a rutile IrO2(110)/cubic BaF2(111) junction, coincidence cell 2 was studied in r2SCAN+rVV10, where its d_min (film–substrate) equals 2.00 angstrom and its interfacial dipole equals 1.34 eV.

P63/mmc Ta2GaC(0001) on Pnnm InS(101) was studied in r2SCAN+rVV10, where its d_min (film–substrate) equals 2.48 angstrom and its interfacial dipole equals 0.707 eV.